HSE06 predicts that an O vacancy holding one H in amorphous In-Zn oxide (In:Zn = 1:5) (mean over 7 sites with 4 Zn around the site) (remark: a learned potential made the glass; not checked against measurements; leaves out levels buried in the valence band; some of its traps are shallow in r2SCAN, and may ionise in a larger cell) has a filled Kohn-Sham defect level relative to the conduction band minimum, charge -1 of -0.53 eV. DD-PBE0 predicts that interstitial H in amorphous In-W oxide (In:W = 5:1) (mean over sites) (remark: a learned potential made the glass; not checked against measurements; leaves out levels buried in the valence band, so may be too shallow) has an εKS − ε_CBM for the occupied defect state, charge -1, hydroxyl with two trapped electrons beside it of -2.12 eV.